Formula  Case  Functional  Remark  Result
polar dissociation of an isolated WClBr molecule to WCl⁺ and Br⁻ by electron impact  -  B2GP-PLYP-D3(BJ)//ωB97X-D3(BJ)  not checked against measurements; a ground state's spin is unsure  thermochemical threshold energy at 0 K 8.62 eV
non-crystalline Si$_{3}$N$_{4}$ with 4.3 surface NH$_{2}$ and 4.3 surface NH per square nanometer  reaction N-H* + Hf(OtBu)4 → N-Hf(OtBu)3* + tBuOH (Hf(OtBu)4 = tetrakis(tert-butoxo)hafnium) at a full inhibitor layer of acetylacetone (enol) (bound by Hacac + NH2* → C5H7O2* + NH3; 3.4 per nm²), less one molecule per cell,, 1.16 nm² cell, gas at 10 Pa  transition-state theory on HSE06-D3(BJ)//r²SCAN+rVV10  not checked against measurements; a higher saddle may lie on the way; crowded by its periodic images; its edge-sharing tetrahedra may be unusually reactive; one patch of a glass that a learned potential made; the slab has a lower form; with estimated vibrations  log10 of the net rate per site in s⁻¹, ignoring competing reactions (150 °C) -41.5; log10 of the net rate per site in s⁻¹, ignoring competing reactions (250 °C) -34.9; log10 of the net rate per site in s⁻¹, ignoring competing reactions (350 °C) -30.4